Calculated properties

Fe$_{3}$PdB$_{2}$ in Fmm2, No. 42 was studied in HISS, where its volume equals 10.1 Å³/atom.

Within optB88-vdW, CuPSe in Pmn2$_{1}$, No. 31 is found to have a calculated band gap of 0.00 eV.

Within HSE06, NaH$_{2}$N in Pmmn, No. 59 is found to have a calculated band gap of 3.47 eV.

AlB$_{2}$N$_{3}$ in Cm, No. 8 (-2% [100] uniaxial strain) was studied in r2SCAN+rVV10, where its longest distance from Al to its first shell of neighbours equals 1.898 Å and its mean transverse strain equals 0.143 %.

Within HSE06, Pt4Cu in I4/m is found to have an energy of formation of -0.12 eV/atom.

Within mBJ, Ba$_{2}$SrAs$_{2}$ in P$\bar{3}$m1, No. 164 (under biaxial strain of +1.5% in the (0001) plane, other dimensions fixed) is found to have a calculated band gap of 1.06 eV.

Au$_{3}$TaTe$_{4}$ in P$\bar{4}$3m, No. 215 was studied in PBEsol, where its static permittivity equals 11.8.

Ti3O in R-3c was studied in r2SCAN, where its density equals 4.877 g/cm³, its mean distance to the nearest neighbour equals 2.065 Å, its lattice constant a equals 5.131 Å, its lattice constant c equals 14.30 Å and its mean distance from the Ti site to its 2 nearest neighbours equals 2.065 Å.

YScGe2 in Amm2 was studied in AM05, where its volume equals 20.5 Å³/atom.

Within r2SCAN+D3(BJ), Ti$_{2}$TaS$_{5}$Se in P3m1, No. 156 is found to have a density of states within about 0.2 eV of the Fermi level of 0.320 states/eV per atom.

Pt$_{3}$In in Cmmm, No. 65 was studied in WC (remark: doubtful: it includes the strain energy of another functional's geometry), where its energy relative to the Pm-3m structure equals 85.62 meV/atom.

Na2N3Br in P4/mbm was studied in PBEsol, where its lowest optical phonon at the zone centre (negative if imaginary) equals 14.89 cm⁻¹, its mean electronic relative permittivity equals 2.959, its long-wavelength refractive index (mean over directions) equals 1.720 and its birefringence (extraordinary less ordinary index) equals -0.185.

Sr$_{2}$ScTaO$_{6}$ in R$\bar{3}$, No. 148 was studied in PBEsol, where its mean electron mass equals 0.74 m_e.

Ti$_{3}$Zn$_{6}$Si$_{2}$Ge in C2/m, No. 12 was studied in PBEsol, where its density of states within about 0.4 eV of the Fermi level equals 0.352 states/eV per atom, its shear modulus (Hill average) equals 80.79 GPa, its Young's modulus (Hill average) equals 199.9 GPa, its highest zone-centre vibration of the computed cell equals 344.7 cm⁻¹, its energy of mixing from TiZn2Si and TiZn2Ge in the P4/mmm structure equals 1.391 meV/atom and its Poisson's ratio (Hill average) equals 0.237.

Within optB86b-vdW, TiIrAl in P$\bar{6}$2m, No. 189 is found to have an energy of formation of -0.88 eV/atom.

Within BLYP, CsAgMgTe2 in I-4m2 is found to have a hole mass (harmonic mean over directions) of 0.490 m_e.

Within PBEsol+DMFT, Ir$_{3}$Cu in P4/mmm, No. 123 is found to have a largest lasting moment of a d shell in the paramagnet of 0.009 μB, a largest instantaneous moment of a d shell of 0.404 μB and a mass enhancement of the quasiparticles of 1.001.

Within HSE06, TaHf2AlB8 in P6/mmm (on the lattice of TaNb2AlB8) is found to have a calculated band gap of 0.00 eV.

Within HISS+SOC, ZnInAlTe$_{4}$ in I$\bar{4}$, No. 82 (remark: without LO-TO splitting) is found to have a top optical phonon of 324 cm-1.

Ga2Al2BP5 in R3m was studied in TASK, where its calculated smallest direct gap equals 1.458 eV.

the Sc-Rh-Pt compound ScRhPt₂ in P4/mmm (-2% uniaxial strain along [100]) was studied in HSE06 (remark: without LO-TO splitting), where its top optical phonon equals 246 cm-1.

Na$_{2}$SiSeO$_{6}$ in R3, No. 146 (under biaxial strain of +0.75% in the (11$\bar{2}$0) plane) was studied in r2SCAN (remark: without LO-TO splitting), where its top optical phonon equals 774 cm-1.

Li$_{2}$CaMgBr$_{4}$Cl$_{2}$ in P1, No. 1 was studied in HSE06, where its calculated smallest direct gap equals 5.857 eV.

Within LDA, Ti$_{2}$Si in I4/mcm, No. 140 is found to have an energy of formation of -0.73 eV/atom.